DFT results

At the r2SCAN-D4//PBE0-D3(BJ) level, the gas-phase reaction ZrI4 + NH3 → ZrI3(NH2) + HI (remark: not checked against measurements; the saddle lies below the separated products; the barrier from the reactants' complex may be much higher) shows an enthalpy of activation, ΔH‡, at T = 298 K for a single step, with separated reactants as the zero of enthalpy of 62.0 kJ/mol.
According to HSE06, H_i defect in amorphous In-Ga-Zn oxide, cation ratio In:Ga:Zn = 5:1:3 (remark: a learned potential made the glass; not checked against measurements; leaves out levels buried in the valence band; some of its traps are shallow in r2SCAN, and may ionise in a larger cell) has a standard deviation over sites of the filled Kohn-Sham defect level (charge -1, as a hydroxyl beside two trapped electrons) of 0.34 eV.
According to r2SCAN+rVV10, a surface Mg atom (bonded to 5 O, and to F of the adsorbate; 1.1 Å below the adsorbate-free surface's top heavy atom; one of 3 alike) beside reacted HF (split into F (on Mg) and H2O (with OH from the slab, with no bond to the surface)) on hydroxyl-covered MgO(111) bearing 13.1 bridge-bonded OH per nm² (coverage 1.09 × 10¹⁴ cm⁻²) (remark: other products may be lower) has a shortest Mg-O bond distance of 2.00 Å, a longest Mg–O bond length of 2.08 Å and a bond length between surface Mg and adsorbate F of 2.03 Å.
At the harmonic transition-state theory on RPBE//rev-vdW-DF2 level, the reaction Ti(N(CH3)2)2* → Ti(CH3NCH2)(N(CH3)2)* + H* on N/Ti-terminated TiN(100) (remark: the barrier may be too low, as DFT didn't follow the whole path) shows a log10 of the rate constant of the forward reaction in s⁻¹ at 200 °C of 8.2, a log10 of the rate constant of the forward reaction in s⁻¹ at 300 °C of 9.0, a log10 of the rate constant of the forward reaction in s⁻¹ at 400 °C of 9.7 and a base-10 logarithm of the per-site reverse rate constant in s⁻¹ at 300 °C and unit coverages of 13.1.
At the ωB97M-V//ωB97X-D3(BJ) level, the gas-phase dissociation SiCp → Si + Cp (remark: not checked against measurements) shows a D_0 of 3.08 eV.
At the r2SCAN level, O_i defect in amorphous In-Ga-Zn oxide, cation ratio In:Ga:Zn = 3:1:1 (charge 0, as a peroxide ion, with O bonded to Zn at 2.00 Å, In at 2.19 Å, In at 2.21 Å, and O bonded to In at 2.33 Å, In at 2.42 Å, Zn at 2.50 Å, In at 2.55 Å) (remark: a learned potential made the glass) shows an O–O bond distance of 1.521 Å, a largest harmonic vibrational wavenumber with only the defect atoms free to move of 827 cm^-1 and an average Bader effective charge of the O in question of -0.73 e.
According to PBEsol on HSE06 geometries, Cu_Si in diamond cubic silicon (#227) (charge -2, spin 1/2, about Cs symmetry, nucleus: Si with 4 Si at 2.36 Å, 7.54 Å from the atom with the most spin, mean of 2 alike) (remark: the isotropic part lacks core polarization) has a ²⁹Si a_iso of -18.7 MHz and an anisotropic part b of the silicon-29 hyperfine interaction (where A∥ = a + 2b) of -2.30 MHz.
At the r2SCAN+rVV10//rev-vdW-DF2 level, the elementary step *Mo(CH₃C(CH₂)(CH₃)N)((CH₃)₃CN) → *Mo((CH₃)₃CN) + *CH₃C(CH₂)(CH₃)N over Mo(110) (remark: this method puts whole depositions too far uphill; a ligand is bound by another atom than usual; a bond is so stretched that an adsorbate may be little more than its pieces) shows a reaction energy E_rxn, non-interacting separate adsorbates of 0.14 eV.
At the r2SCAN level, an O vacancy filled by one H in amorphous InGaZnO₄ (H bound to Ga/Zn at 1.79/1.88 Å, q = +1, no O closer to H than the one at 2.63 Å) (remark: a learned potential made the glass; this method's wavenumbers just missed their lab check) shows a largest harmonic wavenumber of the hydrogen vibrations of 1171 cm^-1 and a Q_B(H) of -0.51 e.
At the rev-vdW-DF2 level, tmm adsorbed on Ru(0001) precovered with 9.8 O per nm² (1.02 nm² cell, tmm: trimethylenemethane) shows a total net Bader charge summed over the adsorbate atoms of -0.16 e, an adsorption-induced work function shift Δφ of -0.68 eV and a highest harmonic wavenumber of the adsorbate of 3080 cm^-1.
At the B3LYP-D4/C-PCM level, the third transition state in the aqueous cleavage of the Si-N bond of Si(NH2)3-N(CH3)SiH3 (a cluster model of SiCN) by HF with H3O⁺ (3 further explicit waters, etchant at 1 mol/L, its parts already together, associative path; at this point: 2 H transfers) shows an internuclear distance of the scissile Si–N bond to the leaving group of 1.784 Å and an imaginary frequency magnitude of 1042 cm^-1.
According to r2SCAN-D4//PBE0-D3(BJ), the gas-phase reaction [LuF3]2 → 2 LuF3 (remark: not checked against measurements) has an enthalpy change of dissociation at 298 K of 276.3 kJ/mol.
At the RPBE//rev-vdW-DF2 level, the reaction Zn(C2H5)2(g) + 1/2 [RhCl(CO)2]2(g) → Rh(s) + Zn(C2H5)Cl(g) + 1/2 C2H4(g) + 1/2 C2H6(g) + 2 CO(g) (remark: this method missed its lab check, putting depositions too far uphill) shows an electronic reaction energy ΔE_r of 0.66 eV, a free energy change of the reaction at 200 °C, 1 bar of each gas of -1.14 eV, a free energy change of the reaction at 300 °C, 1 bar of each gas of -1.49 eV and a free energy change of the reaction at 400 °C, 1 bar of each gas of -1.83 eV.
According to r2SCAN, the Ge_Si–N_O center in quartz (silica) (#154) (q = -1) (remark: such values missed their lab check) has a defect-induced change in the 2p binding energy of one silicon atom 3.7 Å from the center of the defect (initial-state model, relative to the perfect crystal) of -0.74 eV and a defect-induced change in the 1s binding energy of one oxygen atom 3.8 Å from the center of the defect (initial-state model, relative to the perfect crystal) of -0.75 eV.
At the HSE06-D3(BJ)//r2SCAN+rVV10 level, an inhibitor layer of CF3C2H4SH (bound by CF3C2H4SH + OH* → C3H4SF3* + H2O) on OH-terminated amorphous Al₂O₃ (7.2 OH nm⁻²) (in-plane cell area 1.11 nm²) (remark: r2SCAN+rVV10 missed its lab check on layers' densities and losses; one patch of a glass that a learned potential made; the full layer is unfavourable at 200 °C and 100 Pa; the slab has a lower form) shows a full-layer coverage, until sites run out or further molecules gain over 0.5 eV less than the first of 3.6 molecules per nm².
At the HSE06 on r2SCAN+rVV10 geometries level, rock salt ZnO with uncompensated vacancies on 2.08% of the O sites (fully relaxed Zn₄₈O₄₇ supercell) (remark: the same calculation in r2SCAN+rVV10 missed its lab check) shows an energy above the wurtzite phase of 270.5 meV per formula unit.
According to r2SCAN, Hf₀.₅Zr₀.₅O₂:(Lu,Ta) in the polar Pca2₁ phase, on 6.25% and 6.25% of cation sites respectively (zero pressure, one Hf₁₄Zr₁₄Lu₂Ta₂O₆₄ SQS) (remark: not checked against measurements) has a polycrystalline bulk modulus in the Hill approximation of 209 GPa and an isotropic aggregate shear modulus, (G_V + G_R)/2 of 110 GPa.
At the PBEsol + Boltzmann transport with a constant mean free path level, Pd₅Ga₃ (#55) (at the r2SCAN equilibrium geometry, lattice constants ordered c < a < b) (remark: the same calculation in r2SCAN missed its lab check; a component's sign depends on the scattering that is assumed) shows an initial slope dρ_H/dB of the ordinary Hall resistivity for B ∥ a at 295 K (negative if electron-like) of -2.61 ×10⁻¹⁰ m³/C, a low-field Hall coefficient R_0 for H ∥ b at T = 295 K of -4.36 ×10⁻¹⁰ m³/C, a 295 K low-field ordinary Hall coefficient (B along c, electrons negative, holes positive) of -4.19 ×10⁻¹⁰ m³/C and an ordinary ⟨R_H⟩ (295 K, B → 0, orientation average) of -3.72 ×10⁻¹⁰ m³/C.
According to r2SCAN with HSE06 band edges, interstitial Zn in wurtzite AlN (P63mc) (with the pure elements as reservoirs) (remark: a lower state may be missing; not checked against measurements) has an energy of defect formation with the Fermi level at the gap centre of 6.19 eV and a ground-state defect charge for E_F − E_V = E_g/2 of 2 e.
According to ωB97X-D3(BJ), gaseous SiI(OMe)3⁺ (doublet, cation of: iodotrimethoxysilane) has a min Hirshfeld ρ_spin(OMe) over individual ligands of 0.00 and a maximum Hirshfeld spin on an individual OCH₃ fragment of 0.06.
At the HSE06 level, the Cl_C–Hᵢ center in 4H-silicon carbide (4H polytype, charge +1, spin 1/2, on the quasi-cubic site of C, about C1 symmetry, nucleus: C with 4 Si at 1.83 to 1.90 Å, 1.83 Å from the atom with the most spin) shows a smallest-magnitude principal component of the carbon-13 HFC tensor of 30.2 MHz, a ¹³C hyperfine principal value A_2 (intermediate in magnitude) of 30.5 MHz, a largest-magnitude principal value of the ¹³C hyperfine tensor of 35.8 MHz and a core contribution to A_iso(¹³C) of 0.28 MHz.
According to transition-state theory with Eckart tunneling on PW6B95-D3(BJ)//ωB97X-D3(BJ), the gas-phase ligand exchange Pt(acac)2 + AlH(CH3)2 → PtH(acac) + Al(acac)(CH3)2 (acac: acetylacetonate) (remark: not checked against measurements; overstated, as the saddle lies below the reactants; the pair may be trapped as a complex) has a log10 of the high-pressure-limit rate constant (cm³ molecule⁻¹ s⁻¹) at 100 °C of -12.6, a log10 of the high-pressure-limit rate constant (cm³ molecule⁻¹ s⁻¹) at 200 °C of -13.0, a log10 of the high-pressure-limit rate constant (cm³ molecule⁻¹ s⁻¹) at 300 °C of -13.3 and a log10 of the high-pressure-limit rate constant (cm³ molecule⁻¹ s⁻¹) at 400 °C of -13.5.
According to HSE06 ΔSCF on r2SCAN geometries, the O atom (of those within 4 Å) whose 1s level changes most at interstitial H (charge -1) in amorphous GaZnO_x (Ga/Zn = 1/2) (remark: not checked against measurements; a learned potential made the glass; some sites include a lasting rearrangement of the glass; most sites probably have a lower form) has a site-to-site variation (1σ) in the O 1s core-level shift across 8 sites of 0.26 eV.
At the HSE06 ΔSCF on r2SCAN geometries level, an O atom (neighbours Ga at 1.88 Å (which has 4 O), Ga at 1.94 Å (4 O), In at 2.16 Å (5 O), Zn at 2.29 Å (4 O); 2.33 Å from the defect) at an O vacancy (charge +2; the missing O was bonded to 2 Ga and 1 Zn; nearest metals Zn at 2.2 Å, Ga at 2.3 Å, Ga at 2.3 Å, Ga at 3.0 Å and Ga at 3.2 Å) in amorphous indium gallium zinc oxide with an atomic ratio of In:Ga:Zn = 1:2:1 (remark: not checked against measurements; a learned potential made the glass; without the cell's charged background, about 0.2 eV higher per unit of positive charge) shows an O 1s core-level shift (CLS) from the mean O binding energy in the pristine film of 0.99 eV.
According to r2SCAN, a Ga atom (neighbours O at 1.81, 1.82, 1.83 and 1.88 Å; nearest metal Ga at 2.97 Å; 2.27 Å from the defect) at an O vacancy holding one H (charge 0; as H on metal; the missing O was bonded to 3 Ga; nearest metals Ga at 1.8 Å, Ga at 1.9 Å, Ga at 2.3 Å, Ga at 2.9 Å and Ga at 3.3 Å) in amorphous GaZnO_x (Ga/Zn = 5/1) (remark: not checked against measurements; a learned potential made the glass; this method's Ga and In couplings were 30 to 70% too small in two measured radicals; the isotropic part lacks core polarization; this form is never the stable one in HSE06) has an isotropic hyperfine parameter for ⁶⁹Ga of 118 MHz, a principal value of A(⁶⁹Ga) with the smallest magnitude of 114 MHz, a principal ⁶⁹Ga hyperfine coupling constant of intermediate magnitude of 115 MHz and a principal ⁶⁹Ga HFCC (largest in magnitude) of 126 MHz.
According to r2SCAN, a Zn atom (bonded to 5 O; 3.40 Å from the defect) at interstitial H (charge +1; as a hydroxyl; nearest metals Zn at 2.6 Å, Ga at 2.7 Å, Zn at 2.8 Å, Zn at 2.8 Å and In at 2.9 Å) in amorphous In-Ga-Zn oxide (In:Ga:Zn = 5:1:6) (remark: such values missed their lab check; a learned potential made the glass) has a ⁶⁷Zn C_Q of 9.1 MHz and an EFG tensor asymmetry of 0.86.
At the RPBE//rev-vdW-DF2 level, the loss of one H atom from adsorbed HCOOH to the Cu(111) surface, leaving HCOO* and H* (remark: not checked against measurements) shows a reaction energy E_rxn, non-interacting separate adsorbates of -0.16 eV.
According to HSE06 + Boltzmann transport with a constant mean free path, CaIrSi₃ (#107) (crystal structure from r2SCAN) (remark: not checked against measurements) has a three-axis average of the transverse orbital MR at a field-mean free path product of 100 T nm of 1.3 %, a three-axis average of the transverse orbital MR at a field-mean free path product of 1000 T nm of 32 %, a longitudinal orbital MR ratio [ρ(B) − ρ(0)]/ρ(0) at Bℓ = 100 T nm, three-axis mean of 0.43 % and a longitudinal orbital MR ratio [ρ(B) − ρ(0)]/ρ(0) at Bℓ = 1000 T nm, three-axis mean of 13 %.
According to r2SCAN on HSE06 geometries, v_O in A-type lanthana (charge -1, spin 1/2, on the O site with 6 La at a mean 2.73 Å, about C3v symmetry, nucleus: O with 4 La at 2.31 to 2.40 Å, 2.37 Å from the atom with the most spin, mean of 3 alike) (remark: this charge is never the stable one; the defect's images may have set the spin's place) has an oxygen-17 quadrupole coupling constant (QCC) of 0.93 MHz and a Voronoi spin population of the atom of 0.057 electrons.
According to r2SCAN+rVV10, the reaction Si-N + HF → Si-F + H-N of one molecule with one Si-N bond in Si₃N₄ (amorphous) (one typical site with d(Si–N) = 1.74 Å, CN(attacked Si) = 4 N, CN(leaving N) = 3 Si, ∠Si–N–Si = 93° and 145° to this bond, no molecule present yet) (remark: a learned potential made the glass) has an atoms-in-molecules (AIM) charge on the Si undergoing attack of 3.04 e and a Bader charge on the leaving N atom of -2.31 e.
According to ωB97M-V/SMD//B3LYP-D4 with no outer waters, [FeF(OH)(H₂O)₄] in aqueous solution (spin quintet, in an octahedral ligand field) has a Wiberg bond order of the Fe–F bond of 0.26, a Wiberg index W_Fe–OH of 0.33, a lowest Fe–O(H2O) WBI of 0.11 and a maximum Fe–OH₂ Wiberg bond index of 0.12.
According to PBEsol, rutile TiO2 with 1 Zr for Ti in 8 formula units ((110) film clamped to the lattice of SnO2, space group P1, the ideal rutile cell's axes a ≤ b, single domain at 0 K and fixed strain) (remark: the same calculation in r2SCAN+rVV10 missed its lab check; functionals give different space groups; for one orientation of the dopants; seems to include a switch that may be irreversible; the cell is polar, so this may be a frozen ferroelectric's response; undoped rutile TiO2 comes out much too soft) has a cross-plane relative permittivity ε_r from the D–E chord between ±1 MV/cm of 94.4, an induced polarization along the film normal at E = 1 MV/cm (stiffer bias polarity) of 6.19 μC/cm² and an energy-storage density W at 1 MV/cm normal to the film in the stiffer sense of 2.97 J/cm³.